Calculated properties

Q: What does PBE0-D3(BJ)//ωB97X-D3(BJ) give for electron-impact ion-pair formation from gas-phase Ir(CO)₂ producing Ir(CO)⁻ and CO⁺ (remark: not checked against measurements; includes a large, rough spin-orbit shift)?
A: The thermodynamic threshold energy at 0 K is 14.97 eV.

Task: estimate the PBE0-D3(BJ)//ωB97X-D3(BJ) result for the gas-phase dissociative electron attachment e⁻ + TiMe → Ti⁻ + CH3 (remark: not checked against measurements).
Answer: thermodynamic threshold energy at 0 K 2.10 eV

Q: What does CCSD(T)//ωB97X-D3(BJ) give for electron-impact dissociative attachment of TaHCl gas forming TaH and Cl⁻ (remark: not checked against measurements; includes a large, rough spin-orbit shift; a ground state's spin is unsure)?
A: The thermodynamic threshold energy at 0 K is 1.19 eV.

Task: estimate the ωB97M-V//ωB97X-D3(BJ) result for B–S bond cleavage on electron attachment to gas-phase BS giving S⁻ and neutral B (remark: not checked against measurements).
Answer: thermodynamic threshold energy at 0 K 3.61 eV